First-principles data

Q: What does r2SCAN give for the (103) face of tetragonal CdMgGe2P4 (I-4, No. 82)?
A: The surface energy is 0.84 J/m².

Q: What does r2SCAN give for orthorhombic Co3Mn (Pmmn, No. 59)?
A: The formation energy is 0.07 eV per atom.

Task: estimate the r2SCAN result for tetragonal BiNi2Ho5 (I4/mcm, No. 140) (remark: 4f moments left out).
Answer: magnetic moment 0.00 μB per atom

Q: What does r2SCAN+rVV10 give for trigonal ZnMgSeS (P3m1, No. 156)?
A: The bulk modulus is 64 GPa.